First-principles data

1. Li6UO6 [R-3m]: HSE theoretical lowest direct band-gap energy E$_{dir}$ 4.063 eV